Calculated properties

the hafnium tantalum niobium nitride Hf3TaNb2N6 (P3m1) was studied in DFT-LDA, where its electronic DOS in a window of about ±0.4 eV centered on the Fermi energy equals 0.298 states/eV per atom.
Within r2SCAN meta-GGA, a (110)-oriented ZrTiGe2Si2 surface (F222) (thickness t = 11.0 Å) is found to have a surface formation energy of 1.81 J m⁻².
a (11-20)-oriented In2Ga3PAs4 surface (R3m) (thickness t = 4.1 Å) was studied in HSE06+D3(BJ), where its ionization energy equals 5.68 eV.
a (111)-oriented L12 TiCo3 surface (thickness t = 8.2 Å) was studied in DFT (PBE) (remark: doubtful: it includes the strain energy of another functional's geometry), where its surface formation energy equals 2.26 J m⁻².
Within DFT (PBE), the (110) face of palladium platinum sulfide PdPtS2 (Pmm2) (thickness t = 6.0 Å) is found to have a work function of 5.41 eV.
a (11-20)-oriented Ga3As2Sb surface (P3m1) (thickness t = 8.2 Å) was studied in DFT (PBE), where its ionization energy equals 4.75 eV.
Within DFT (PBEsol), In substituting for Ge (site 6 of 8) in Ge2Si (P3m1) (3.12% In) (remark: doubtful) is found to have a total spin magnetic moment of the cell of 0.331 Bohr magnetons and a maximum atom-resolved spin moment of 0.048 Bohr magnetons.
Within MACE-MPA-0 (machine-learned potential), the rubidium tantalum oxide Rb3TaO8 (I-42m) is found to have an elastic constant C44 of 14.64 GPa, a νH of 0.307, a longitudinal wave speed cL in a polycrystal of 3.678 km s⁻¹, an aggregate shear-wave velocity VS of 1.940 km s⁻¹ and a θD from elastic constants of 247.2 K.
Within r2SCAN meta-GGA, the (110) face of Ni-Cu-Al compound NiCuAl2 (P4/mmm) (thickness t = 6.2 Å) is found to have an electronic DOS in a window of about ±0.2 eV centered on the Fermi energy of 0.385 states/eV per atom.
A C atom occupying a N lattice site (C_N) (site 2 of 4) in alpha-Si3N4 (P31c) (on 1 of 16 sublattice sites) was studied in DFT (PBE) (remark: doubtful), where its total spin magnetic moment of the cell equals 0.500 Bohr magnetons and its maximum atom-resolved spin moment equals 0.117 Bohr magnetons.
The (110) face of Ni-Cu-Al compound Ni2CuAl (Pmm2) (thickness t = 4.2 Å) was studied in EAM (force field), where its surface formation energy equals 1.48 J m⁻².
Within optB88-vdW, a sheet of C (R-3m) (2 layers) (remark: doubtful: the cell's symmetry or starting geometry may have kept it from a lower structure) is found to have a cleavage energy of 0.54 J m⁻².